Simulation summary

bare β-Si3N4(0001), reaction HfCl3* → HfCl2* + Cl* (further dissociation; following HfCl4 → HfCl3* + Cl*; the grafted Hf is bonded to three N of the surface), 1.50 nm² cell / transition-state theory on RPBE//r2SCAN+rVV10 (remark: not checked against measurements) / log10 of the rate coefficient for crossing the barrier, in s⁻¹, at 100 °C: 1.5 / log10 of the rate coefficient for crossing the barrier, in s⁻¹, at 200 °C: 3.9 / log10 of the rate coefficient for crossing the barrier, in s⁻¹, at 300 °C: 5.4 / log10 of the rate coefficient for crossing the barrier, in s⁻¹, at 400 °C: 6.5
otherwise Br-covered Si(001)-2×1, reaction PH3(g) → PH2* + H* (dissociative adsorption) at the two atoms of one dimer (bare Si and bare Si), 2.36 nm² cell / transition-state theory on HSE06-D3(BJ)//r2SCAN+rVV10 (remark: r2SCAN+rVV10 missed its lab check on barriers) / log k (base 10, s⁻¹) referenced to the adsorbed state, T = 400 °C: 7.7 / log k (base 10, s⁻¹) referenced to the adsorbed state, T = 600 °C: 8.8 / log k (base 10, s⁻¹) referenced to the adsorbed state, T = 800 °C: 9.5 / log k (base 10, s⁻¹) referenced to the adsorbed state, T = 1000 °C: 10.0
amorphous SiO2 with 4.1 OH groups per square nanometer, reaction O-H* + O-Si(SiCl3)Cl2* → (O)2Si(SiCl3)Cl* + HCl (later ligand exchange; following O-H* + Si2Cl6 → O-Si(SiCl3)Cl2* + HCl; the grafted Si is bonded to one O of the surface; SiCl3 = trichlorosilyl), 1.45 nm² cell / transition-state theory on rev-vdW-DF2//r2SCAN+rVV10 (remark: r2SCAN+rVV10 missed its lab check on barriers; may be largely strain; one patch of a glass that a learned potential made) / log10 of the rate coefficient for crossing the barrier, in s⁻¹, at 100 °C: -9.4 / log10 of the rate coefficient for crossing the barrier, in s⁻¹, at 200 °C: -4.9 / log10 of the rate coefficient for crossing the barrier, in s⁻¹, at 300 °C: -2.0 / log10 of the rate coefficient for crossing the barrier, in s⁻¹, at 400 °C: 0.0
Si0.5Ge0.5(100)-(2×1) surface, each dimer atom capped by one Cl, etch step (*Si)SiCl3 + Cl(g) → *Si• + SiCl4(g) (Cl• breaking the last Si-Si back bond; once the site has reacted with 2 Cl2), 1.22 nm² cell / transition-state theory on RPBE//r2SCAN+rVV10 (remark: r2SCAN+rVV10 missed its lab check on barriers; includes the strain of a crowded layer; one random arrangement of the alloy; semilocal DFT tends to lower or remove radicals' barriers) / common logarithm of the elementary-step rate constant in s⁻¹ at 25 °C, referenced to the adsorbed state: 2.9 / common logarithm of the elementary-step rate constant in s⁻¹ at 250 °C, referenced to the adsorbed state: 6.9
otherwise H-covered Ge(001)-2×1 with its in-plane lattice constant strained by −1.5%, reaction Cl* + H* → HCl(g) (recombinative desorption; both atoms leave one Ge atom) with both atoms from the first of two neighbouring top atoms that aren't dimerised (GeH-Cl and GeH-H), 2.48 nm² cell / transition-state theory on ωB97M-V//r2SCAN+rVV10 (remark: r2SCAN+rVV10 missed its lab check on barriers) / log10 of the rate coefficient for crossing the barrier, in s⁻¹, at 300 °C: -4.9 / log10 of the rate coefficient for crossing the barrier, in s⁻¹, at 400 °C: -2.1 / log10 of the rate coefficient for crossing the barrier, in s⁻¹, at 500 °C: 0.0
pristine Ir(111) surface, reaction MoO2Cl* → MoO2* + Cl* (further dissociation; following MoO2Cl2 → MoO2Cl* + Cl*; the grafted Mo is bonded to three Ir of the surface), 1.02 nm² cell / transition-state theory on RPBE//r2SCAN+rVV10 (remark: not checked against measurements) / log10 of the rate coefficient for crossing the barrier, in s⁻¹, at 100 °C: 3.5 / log10 of the rate coefficient for crossing the barrier, in s⁻¹, at 200 °C: 5.5 / log10 of the rate coefficient for crossing the barrier, in s⁻¹, at 300 °C: 6.7 / log10 of the rate coefficient for crossing the barrier, in s⁻¹, at 400 °C: 7.6